Calculated properties

Formula & Symmetry & Method & Root-mean-square displacement of Mg along one axis at 0 K [Å] & Root-mean-square displacement of Ru along one axis at 0 K [Å] & Root-mean-square displacement of F along one axis at 0 K [Å] \\
\hline
MgRuF6 & R-3 & r2SCAN & 0.052 & 0.034 & 0.064 \\